Calculated properties

According to HSE06, MnO$_4$SnZn (space group P4$_1$22) has a calculated minimum direct band gap of 1.89 eV and a calculated band gap including spin-orbit coupling of 1.89 eV.

At the HSE06 level, Ca$_3$I$_8$Na$_2$ (space group C2/m) shows a calculated minimum direct band gap of 4.89 eV, a calculated band gap including spin-orbit coupling of 4.54 eV and a calculated min. direct gap (incl. SOC) of 4.56 eV.

According to r²SCAN, KReF6 (space group R-3m) has a calculated minimum direct band gap of 0.31 eV and a calculated band gap including spin-orbit coupling of 0.35 eV.

At the HSE06 level, AcNiPuS$_4$ (space group P$\bar{1}$) shows a calculated minimum direct band gap of 1.31 eV.

At the HSE06 level, Cr$_2$MnNa$_3$O$_6$ (space group C2/m) shows a calculated minimum direct band gap of 2.95 eV.

At the r2SCAN+rVV10 level, F$_2$HgI$_2$Tl$_2$ (space group C2/m) shows a calculated minimum direct band gap of 2.31 eV and a calculated band gap including spin-orbit coupling of 1.74 eV.

According to HSE06, C24H24O18Yb2 (space group P-1) has a calculated minimum direct band gap of 3.79 eV.

At the HSE06 level, FeO$_7$RuY$_2$ (space group Imma) shows a calculated minimum direct band gap of 1.09 eV.

According to HSE06, Yb(CO$_3$)(OH) (space group P2$_1$2$_1$2$_1$) has a calculated minimum direct band gap of 4.49 eV.

According to HSE06, CeCl8Na2U (space group P2/m) has a calculated minimum direct band gap of 2.52 eV.

According to HSE06, O$_8$P$_2$PbV (space group C2/m) has a calculated minimum direct band gap of 3.02 eV and a calculated band gap including spin-orbit coupling of 2.98 eV.

According to HSE06, KAg2AsO4 (space group I-42m) has a calculated minimum direct band gap of 2.77 eV and a calculated band gap including spin-orbit coupling of 1.78 eV.

At the HSE06 level, LiAc4CuO8 (space group Cmmm) shows a calculated minimum direct band gap of 1.96 eV, a calculated band gap including spin-orbit coupling of 1.57 eV and a calculated min. direct gap (incl. SOC) of 1.86 eV.

According to HSE06, NaNiP3O9 (space group R3) has a calculated minimum direct band gap of 6.22 eV.

According to HSE06, CaCeNa2Se4 (space group P2/m) has a calculated minimum direct band gap of 2.02 eV, a calculated band gap including spin-orbit coupling of 1.61 eV and a calculated min. direct gap (incl. SOC) of 1.86 eV.

According to r2SCAN+rVV10, Ag$_2$Br$_9$NpRb$_3$ (space group P$\bar{3}$m1) has a calculated minimum direct band gap of 0.62 eV and a calculated band gap including spin-orbit coupling of 0.51 eV.

At the HSE06 level, Fe$_3$O$_8$VZn$_2$ (space group C2/m) shows a calculated minimum direct band gap of 2.01 eV.

At the HSE06 level, BiBr$_6$NaRb$_2$ (space group P2$_1$/c) shows a calculated minimum direct band gap of 4.25 eV, a calculated band gap including spin-orbit coupling of 3.20 eV and a calculated min. direct gap (incl. SOC) of 3.20 eV.

At the r²SCAN level, Ca3Er2UN6 (space group C2/m) (remark: 4f levels left out) shows a calculated minimum direct band gap of 1.78 eV, a calculated band gap including spin-orbit coupling of 1.52 eV and a calculated min. direct gap (incl. SOC) of 1.57 eV.

According to HSE06, Fr2US4 (space group I4/mmm) has a calculated minimum direct band gap of 1.38 eV, a calculated band gap including spin-orbit coupling of 0.98 eV and a calculated min. direct gap (incl. SOC) of 0.98 eV.

At the HSE06 level, C$_{13}$H$_9$BrOS (space group P2$_1$) shows a calculated minimum direct band gap of 3.25 eV and a calculated band gap including spin-orbit coupling of 2.93 eV.

At the HSE06 level, GeMgNa$_2$Se$_4$ (space group I$\bar{4}$2m) shows a calculated minimum direct band gap of 2.52 eV and a calculated band gap including spin-orbit coupling of 2.51 eV.

According to r2SCAN+rVV10, (NH4)2OsBr6 (space group I4/mmm) has a calculated minimum direct band gap of 0.35 eV and a calculated band gap including spin-orbit coupling of 0.00 eV.

At the HSE06 level, Ba$_2$FeS$_3$ (space group Pnma) shows a calculated minimum direct band gap of 2.45 eV.